First-principles data

| formula | symmetry | system | theory | energy relative to the unstrained cell [meV/atom] | mean in-plane stress, positive in tension [GPa] |
|---|---|---|---|---|---|
| ZnN6 | P2_1/c | (001) biaxial strain, ε_∥ = +2%, ε_⊥ = 0 | r2SCAN+D3(BJ) | 2.073 | 1.172 |